DFT results

Crystal & Symmetry & Functional & Remark & Result \\
\hline
K$_{2}$BeO$_{2}$ & P2$_{1}$/c & DFT-r2SCAN & - & energy of the next band above the CBM at the same k-point, relative to the CBM 2.26 eV; minimum energy spacing between the highest and second-highest valence bands near the band edge 0.00 eV; m$_{h}$* along the lightest direction 2.14 m₀; depth of the highest opposite-spin valence state below the valence band maximum 0.00 eV; separation ΔE between the top valence band and the next lower band at the hole band edge 0.01 eV \\
strontium fluorapatite (Sr$_{5}$(PO$_{4}$)$_{3}$F) & - & DFT-r2SCAN & - & energy of the next band above the CBM at the same k-point, relative to the CBM 1.29 eV; minimum energy spacing between the highest and second-highest valence bands near the band edge 0.00 eV; m$_{h}$* along the lightest direction 6.62 m₀; m$_{h}$* along the heaviest direction 22.25 m₀; depth of the highest opposite-spin valence state below the valence band maximum 0.00 eV; separation ΔE between the top valence band and the next lower band at the hole band edge 0.04 eV \\
K$_{3}$I$_{2}$Br & P$\bar{3}$m1 & DFT-r2SCAN & - & energy of the next band above the CBM at the same k-point, relative to the CBM 1.49 eV; minimum energy spacing between the highest and second-highest valence bands near the band edge 0.00 eV; m$_{h}$* along the lightest direction 1.91 m₀; m$_{h}$* along the heaviest direction 39.19 m₀; depth of the highest opposite-spin valence state below the valence band maximum 0.00 eV; separation ΔE between the top valence band and the next lower band at the hole band edge 0.00 eV \\
Mg(ClO$_{4}$)$_{2}$ & P2$_{1}$/c & r2SCAN+rVV10 & - & energy of the next band above the CBM at the same k-point, relative to the CBM 1.30 eV; minimum energy spacing between the highest and second-highest valence bands near the band edge 0.00 eV; m$_{h}$* along the lightest direction 3.77 m₀; m$_{h}$* along the heaviest direction 26.74 m₀; depth of the highest opposite-spin valence state below the valence band maximum 0.00 eV; separation ΔE between the top valence band and the next lower band at the hole band edge 0.15 eV \\
weberite Sr$_{2}$Sb$_{2}$O$_{7}$ & - & DFT-r2SCAN & - & energy of the next band above the CBM at the same k-point, relative to the CBM 3.27 eV; minimum energy spacing between the highest and second-highest valence bands near the band edge 0.11 eV; m$_{h}$* along the lightest direction 1.34 m₀; m$_{h}$* along the heaviest direction 6.40 m₀; depth of the highest opposite-spin valence state below the valence band maximum 0.00 eV; separation ΔE between the top valence band and the next lower band at the hole band edge 0.38 eV \\
Ca$_{2}$Mg$_{2}$As$_{2}$O & C2/m & DFT-r2SCAN & - & energy of the next band above the CBM at the same k-point, relative to the CBM 1.09 eV; minimum energy spacing between the highest and second-highest valence bands near the band edge 0.43 eV; m$_{h}$* along the lightest direction 0.20 m₀; m$_{h}$* along the heaviest direction 2.28 m₀; depth of the highest opposite-spin valence state below the valence band maximum 0.00 eV; separation ΔE between the top valence band and the next lower band at the hole band edge 0.68 eV \\
rutile SnO$_{2}$ & - & DFT-r2SCAN & or more & energy of the next band above the CBM at the same k-point, relative to the CBM 5.00 eV \\
InGaSe3 & P61 & r2SCAN+rVV10 & - & energy of the next band above the CBM at the same k-point, relative to the CBM 0.41 eV; minimum energy spacing between the highest and second-highest valence bands near the band edge 0.00 eV; m$_{h}$* along the lightest direction 1.32 m₀; m$_{h}$* along the heaviest direction 3.16 m₀; depth of the highest opposite-spin valence state below the valence band maximum 0.00 eV; separation ΔE between the top valence band and the next lower band at the hole band edge 0.11 eV \\
CdAs2O6 & P-31m & DFT-r2SCAN & - & energy of the next band above the CBM at the same k-point, relative to the CBM 3.01 eV; minimum energy spacing between the highest and second-highest valence bands near the band edge 0.00 eV; m$_{h}$* along the lightest direction 2.02 m₀; m$_{h}$* along the heaviest direction 2.12 m₀; depth of the highest opposite-spin valence state below the valence band maximum 0.00 eV; separation ΔE between the top valence band and the next lower band at the hole band edge 0.29 eV \\
Ba$_{5}$In$_{4}$Sb$_{6}$ & Pmmn & r2SCAN+rVV10 & - & energy of the next band above the CBM at the same k-point, relative to the CBM 0.02 eV; minimum energy spacing between the highest and second-highest valence bands near the band edge 0.34 eV; m$_{h}$* along the lightest direction 0.41 m₀; m$_{h}$* along the heaviest direction 0.63 m₀; depth of the highest opposite-spin valence state below the valence band maximum 0.00 eV; separation ΔE between the top valence band and the next lower band at the hole band edge 0.53 eV \\